Q: What does vdW-DF2 give for PbCd$_{4}$Se$_{5}$ [Imm2, No. 44] (remark: doubtful: it includes the strain energy of another functional's geometry)?
A: The formation energy is -0.51 eV per atom.

Task: estimate the SevenNet-0+D3(BJ) (machine-learned potential) result for ordered Ga$_{0.5}$Al$_{0.5}$N [R3m, No. 160] (-0.75% strain applied along the [11-20] axis).
Answer: volume 10.9 Å³ per atom

Q: What does vdW-DF-cx give for CoNiSi$_{4}$ [R-3m, No. 166]?
A: The volume is 13.0 Å³ per atom.

Task: estimate the PBE result for LiY$_{3}$Pd$_{2}$Cd$_{2}$ [R-3m, No. 166].
Answer: calculated band gap 0.00 eV

Q: What does PBE give for La2TiCrCo15 [R3m]?
A: The volume is 13.3 Å³ per atom.

Task: estimate the SevenNet-l3i5 (machine-learned potential) result for Ca$_{4}$PSbO [I4mm, No. 107].
Answer: volume 24.2 Å³ per atom

Task: estimate the PBEsol result for CoZnO2 [Cm].
Answer: volume 11.5 Å³ per atom

Task: estimate the PBE result for GaAlO$_{3}$ [R3c, No. 161] ((0001)-plane biaxial strain: -0.5%).
Answer: hole mass (harmonic mean over directions) 1.467 m_e

Task: estimate the PET-OMAD-S (machine-learned potential) result for In$_{2}$GaAlN$_{4}$ [P3m1, No. 156] ((11-20)-plane biaxial strain: +1.5%).
Answer: energy relative to the unstrained cell 5.392 meV/atom and mean in-plane stress, positive in tension 4.330 GPa

Q: What does optB86b-vdW give for a two-dimensional crystal of ordered Mo$_{0.5}$W$_{0.5}$Te$_{2}$?
A: The electron affinity is 3.84 eV.

Q: What does MACE-MPA-0 (machine-learned potential) give for ordered Sn$_{0.5}$Si$_{0.5}$O$_{2}$ [C2, No. 5]?
A: The lowest optical phonon at the zone centre (negative if imaginary) is 45.37 cm⁻¹.

Task: estimate the PBEsol result for MgZr$_{2}$P$_{3}$Cl [P4/mmm, No. 123].
Answer: density 3.974 g/cm³, mean distance to the nearest neighbour 2.587 Å, lattice constant a 3.684 Å, lattice constant c 10.32 Å and mean distance from the P site to its first shell of neighbours 2.619 Å

Task: estimate the MACE-MPA-0 (machine-learned potential) result for Hg$_{2}$Sn$_{2}$SeTe$_{3}$ [P4/mmm, No. 123].
Answer: volume 29.8 Å³ per atom

Q: What does revPBE give for ordered Ga$_{0.875}$Al$_{0.125}$P [P3m1, No. 156]?
A: The calculated smallest direct gap is 1.340 eV.

Q: What does MACE-MPA-0 (machine-learned potential) give for tetragonal tungsten(VI) oxide [P4/nmm, No. 129]?
A: The shear modulus (Hill average) is 94.66 GPa, the Young's modulus (Hill average) is 240.3 GPa, the energy relative to the P4/ncc structure is 0.170 meV/atom, the Poisson's ratio (Hill average) is 0.269, the longitudinal speed of sound in a polycrystal is 6.712 km/s and the transverse speed of sound in a polycrystal is 3.772 km/s.

Q: What does PET-OMat-S+D3(BJ) (machine-learned potential) give for ordered In$_{0.25}$Ga$_{0.75}$Te [P3m1, No. 156] (at the lattice parameters of InGa$_{3}$Se$_{4}$) (remark: without LO-TO splitting)?
A: The highest zone-center phonon frequency is 316 cm⁻¹.

Q: What does SevenNet-l3i5 (machine-learned potential) give for Cu$_{2}$NiAl [Fm-3m, No. 225] (P = 6 GPa) (remark: without LO-TO splitting)?
A: The highest zone-center phonon frequency is 320 cm⁻¹.

Q: What does SevenNet-0 (machine-learned potential) give for HfNb$_{2}$TiO$_{8}$ [Pm, No. 6]?
A: The bulk modulus is 199 GPa.

Q: What does PET-MAD-S 1.6 (machine-learned potential) give for In$_{3}$PAs$_{2}$ [P3m1, No. 156]?
A: The formation energy is -0.37 eV per atom.

Q: What does PET-OMAD-S (machine-learned potential) give for HfWO4 [P21] (+3.6% uniaxial strain along [100])?
A: The energy relative to the unstrained cell is 8.285 meV/atom and the uniaxial stress, positive in tension is 7.177 GPa.

Q: What does SevenNet-0 (machine-learned potential) give for TiNbMo$_{2}$ [Imm2, No. 44] (-2.25% biaxial strain parallel to (001), zero out-of-plane strain)?
A: The energy relative to the unstrained cell is 24.62 meV/atom and the mean in-plane stress, positive in tension is -11.13 GPa.

Q: What does PBE give for MoAl2 [I4/mmm]?
A: The volume is 15.5 Å³ per atom.

Q: What does PBE give for KLiTaNbO6 [R3]?
A: The formation energy is -2.60 eV per atom.

Task: estimate the MACE-MPA-0 (machine-learned potential) result for Cu$_{5}$CoSn$_{2}$ [Pmm2, No. 25] (remark: without LO-TO splitting).
Answer: highest zone-center phonon frequency 209 cm⁻¹